Calculated properties

Within MS0, the (11-20) surface plane of ZnNiCaSr (space group R3m, no. 160) (8.3 Å film) is found to have a work function φ of 2.89 eV.

A (110) surface slab of AlCe (about 9 Å thick, with Y for the outermost Ce) was studied in r²SCAN (remark: doubtful), where its work function φ equals 2.93 eV.

The (0 0 1) surface plane of Co5MoTi6 (space group Immm, no. 71) (6.3 Å film) was studied in r²SCAN (remark: doubtful), where its work function φ equals 4.25 eV.

The (10-11) surface of Hf2Zr3N4 (space group P-3m1) (8.2 Å film) was studied in LDA, where its work function φ equals 3.25 eV.

A (111) film of Mg3Ga (about 12 Å thick) was studied in GGA-PBEsol, where its work function φ equals 3.79 eV.

Within TPSS, a neutral Cr-on-Pd antisite in a sheet of CrPd2O6 (27-atom cell) (remark: doubtful) is found to have a work function φ of 7.18 eV.

The (1 1 0) surface plane of NiSe (space group P4_2/mnm, no. 136) (9.1 Å film) was studied in GGA-PBEsol, where its work function φ equals 4.76 eV.

The (1 0 0) surface plane of Nb2Ta2Ti (space group C2/m, no. 12) (20.0 Å film) was studied in r²SCAN, where its work function φ equals 3.85 eV.

A sheet of CrSeBr (space group Pmmn) (2 layers) was studied in LDA, where its work function φ equals 5.58 eV.

The (11-20) surface of LaTaSi3 (space group P63/mmc) (12.4 Å film) was studied in GGA-PBEsol, where its work function φ equals 4.39 eV.

The (111) surface of Sc6Sn2O (space group Fm-3m) (15.3 Å film) was studied in HSE, where its work function φ equals 3.87 eV.

Within GGA-PBEsol, the (1 1 0) surface plane of Nb2CN (space group Cmc2_1, no. 36) (12.4 Å film) is found to have a work function φ of 3.03 eV.